First-principles data

* Y3WO7 [C2221]: r²SCAN (remark: the magnetic order is undecided) net magnetic moment μ 0.09 Bohr magnetons per atom
* Sr3Au4Si4 [Immm]: r²SCAN net magnetic moment μ 0.00 Bohr magnetons per atom
* Li3 P1 [P6_3/mmc]: HSE06+D3 net magnetic moment μ 0.00 Bohr magnetons per atom
* Au1 Cu1 S1 [Cmcm]: r²SCAN net magnetic moment μ 0.00 Bohr magnetons per atom
* SrCa3Mg4Si8O24 [P2]: r2SCAN+rVV10 net magnetic moment μ 0.00 Bohr magnetons per atom
* Cu1 Li2 Sn1 [F-43m]: r²SCAN net magnetic moment μ 0.00 Bohr magnetons per atom
* CrMnSi2 [P21]: r²SCAN net magnetic moment μ 0.75 Bohr magnetons per atom
* Co2 K1 P2 [I4/mmm]: r²SCAN net magnetic moment μ 0.00 Bohr magnetons per atom